Computed values

Be-doped 3C-SiC (F-43m) with 3.12% of the C sites substituted (1.5×10²¹ cm⁻³), periodic array of neutral dopants, at the undoped r2SCAN lattice, second-lowest competing form, site symmetry -43m
functional: DFT-r2SCAN
remark: not checked against measurements
relative energy ΔE with respect to the lowest-energy configuration of site symmetry -42m: 0.11 eV
average distance from Be to its nearest neighbors: 2.037 Å
Be off-centering distance: 0.00 Å
supercell magnetic moment per dopant atom: 2 Bohr magnetons